DFT results

We ran HSE on a missing Si atom near the Al2O3/4H-SiC(0001) interface (5.9 Å into the 4H-SiC from interface 1, the Si face, (0001), of 4H-SiC against Al2O3, at a site bonded to 4 C) (remark: one site in one model; this method missed its lab check) and found that its vertical transition level for charge -2 to -3 above the VBM of 4H-SiC is 3.03 eV, its lattice relaxation energy following the vertical -2 → -3 transition is 0.34 eV, its vertical transition level for charge -3 to -2 above the VBM of 4H-SiC is 2.35 eV, its lattice relaxation energy following the vertical -3 → -2 transition is 0.34 eV and its ΔQ between the relaxed geometries of charge states -2 and -3 is 0.9 amu^½ Å. We ran HSE on a missing Si atom near the SiO2/4H-SiC(11-20) interface (3.8 Å into the 4H-SiC from interface 1, at a site bonded to 4 C) (remark: one site in one model; one charge is only metastable; this method missed its lab check) and found that its vertical transition level for charge -3 to -4 above the VBM of 4H-SiC is 3.85 eV, its lattice relaxation energy following the vertical -3 → -4 transition is 0.44 eV, its vertical transition level for charge -4 to -3 above the VBM of 4H-SiC is 3.03 eV, its lattice relaxation energy following the vertical -4 → -3 transition is 0.38 eV and its ΔQ between the relaxed geometries of charge states -3 and -4 is 0.9 amu^½ Å.